At the PBE level, the (010) face of TiMo intermetallic in Cmmm (7.0 Å film) shows a vacuum work function of 4.65 eV.

According to PBE, a lutetium-for-zirconium substitution (site 2 of 6) in YTiZr₂ intermetallic in P3m1 (16.7% Lu) has an average DOS within approximately ±0.4 eV of the Fermi level of 1.339 states/eV per atom.

According to SevenNet-0 (machine-learned potential), the (112̄0) face of CaFI in P6₃/mmc (11.0 Å film) has a surface formation energy of 0.14 J/m².

At the PBE level, ordered SnSe₀.₅Te₀.₅ in R3̄m shows an a of 4.404 Å and a lattice constant c of 43.07 Å.

At the PBEsol level, La₃Pt₃In₂Ga intermetallic in Amm2 shows a formation energy per atom of -0.99 eV/atom.

According to LDA, F substituting for O (next to 2 Fe) in Ba2FeNbO6 in P4/mmm (16.7% F) (remark: not the ground state) has an average DOS within approximately ±0.4 eV of the Fermi level of 0.308 states/eV per atom, a near-E_F spin polarization of -57.16 %, a net spin magnetization integrated over the cell of 3.822 Bohr magnetons and a largest local magnetic moment (spin contribution) of 3.189 Bohr magnetons.

At the SevenNet-l3i5 (machine-learned potential) level, a neutral zirconium-site vacancy (8-fold site) in ordered Zr₀.₇₅Ti₀.₂₅O₂ in I4̄2m (24-atom cell, from the pure elements) shows a formation enthalpy of 15.49 eV.

At the PBE level, VBC in P-6m2 shows an average DOS within approximately ±0.2 eV of the Fermi level of 0.627 states/eV per atom and an average Fermi velocity of 4.461 10⁵ m/s.

At the PBE level, the (010) face of TlGaAlP₃ (thallium gallium aluminum phosphide) in Imm2 (6.0 Å film) shows an electron affinity of 4.77 eV.

At the r²SCAN level, Cd₁₂S₉Te₂Se in P31m shows an average volume per atom of 27.2 Å3/atom.

According to r²SCAN, a zirconium-for-niobium substitution in cubic Nb₃Sn (16.7% Zr) (remark: doubtful: the average over energy may be far from the value at the Fermi level itself, and can even change the other way) has an average DOS within approximately ±0.4 eV of the Fermi level of 1.152 states/eV per atom.

At the SevenNet-0+D3(BJ) (machine-learned potential) level, In2SeS in R3m shows a bulk elastic modulus of 29 GPa.

According to PBEsol, VO₂(R) has an average DOS within approximately ±0.2 eV of the Fermi level of 0.503 states/eV per atom, a near-E_F spin polarization of 83.01 % and a largest local magnetic moment (spin contribution) of 1.015 Bohr magnetons.

When BiOCl (P4/nmm) is measured, a = 3.9, c = 7.38 Å (bismoclite, X-ray diffraction) and the density is 7.72 g/cm³ (bismoclite). According to PBE+D3(BJ), tetragonal BiOCl in P4/nmm has an a of 3.906 Å, a lattice constant c of 7.323 Å, a theoretical density of 7.742 g/cm³, a nearest-neighbor distance averaged over all atoms of 2.574 Å and an average layer-to-layer distance of 7.323 Å.

Experiment gives SrS (Fm-3m) a smallest direct gap of 4.83 eV (NaCl structure, 2 K, at X). According to PBE, rock-salt SrS in Fm-3m has a computed minimum direct band gap of 3.013 eV.

Experimentally, Cu2O (cuprite, Pn-3m) has an electron affinity of 3.3 eV (approximate). According to PBEsol, the (111) surface of Cu2O in Pn-3m (9.8 Å film) has an electron affinity of 4.28 eV.

According to PET-OMAD-S (machine-learned potential), a neutral zirconium-site vacancy in ZrTaSi₂ (zirconium tantalum silicide) in R3̄m (28-atom cell, from the pure elements) has a formation enthalpy of 2.49 eV.

According to RPBE, the (100) face of Pb₃Si₂C in I4̄m2 (6.2 Å film) has an average DOS within approximately ±0.2 eV of the Fermi level of 0.372 states/eV per atom.

According to LDA, a neutral Ru vacancy in Ru2B3 in P63/mmc (40-atom cell, B-rich) has a formation enthalpy of 3.14 eV.

According to LDA, the (010) face of Bi₂Sb₂Se₃Te₃ in Cm (8.4 Å film) has a VBM depth below vacuum of 5.17 eV.

According to PBE, the (100) face of Al₃P₂As in Pmn2₁ (7.9 Å film) has a surface formation energy of 0.81 J/m².

According to LDA, the (110) surface of CoAgAl2 in P4/mmm (4.0 Å film) (remark: doubtful) has a vacuum work function of 4.56 eV.

At the WC level, the (0001) face of hexagonal Ni₃Sn (6.3 Å film) (remark: doubtful) shows an average DOS within approximately ±0.2 eV of the Fermi level of 1.055 states/eV per atom.

At the PBE+D3(BJ) level, Br substituting for Se (site 1 of 4) in TaNbS2Se2 in P3m1 (8.33% Br) shows an a of 3.359 Å, a lattice constant c of 24.08 Å, a ⟨d⟩ from the doped site to its 3 NNs of 2.646 Å and a volume change per atom of 0.609 %.